DFT-r2SCAN gives Al2In4P2As3Sb [P1] a CBM effective mass of 0.10 m_0.
DFT-PBE gives SnHf2SiO8 [Imm2] a CBM effective mass of 0.37 m_0.
r2SCAN+D3(BJ) predicts that Cd2Sn2AsP3 [C2] has a CBM effective mass of 0.05 m_0.
GLLB-SC predicts that MgZnBr4 [P2/m] (remark: doubtful) has a CBM effective mass of 0.75 m_0.
DFT-r2SCAN gives a sheet of MoSSe [P63mc] (1 layer) a CBM effective mass of 0.54 m_0.
DFT-PBEsol gives Na10In2Se7S [Pm] a CBM effective mass of 0.21 m_0.
DFT (LDA) gives BaSrTiSnO6 [F-43m] (remark: doubtful) a CBM effective mass of 2.98 m_0.
DFT-PBE predicts that Mg4SnSi3N8 [P3m1] has a CBM effective mass of 0.24 m_0.
DFT-PBE predicts that the barium strontium zinc sulfide Ba7SrZn4S12 [Pm] has a CBM effective mass of 0.50 m_0.
DFT-PBEsol gives ordered AlAs0.25P0.75 [P-43m] a CBM effective mass of 0.29 m_0.
rev-vdW-DF2 predicts that the tin zinc sulfide SnZnS2 [R3m] (remark: doubtful) has a CBM effective mass of 0.47 m_0.
DFT-PBEsol predicts that the magnesium hafnium titanium oxide MgHfTiO5 [C2/m] (remark: doubtful) has a CBM effective mass of 3.25 m_0.
RPBE+D3 gives an isolated sheet of SiS2 (silicon disulfide) [P42/nmc] (4 monolayers) a CBM effective mass of 0.28 m_0.
DFT-PBEsol gives the yttrium scandium indium nitride YSc2InN4 [I4/mmm] a CBM effective mass of 0.30 m_0.
optB88-vdW gives ordered In0.5Ga0.5S [P63mc] a CBM effective mass of 0.15 m_0.
AM05 gives γ-P3N5 [Imm2] a CBM effective mass of 0.81 m_0.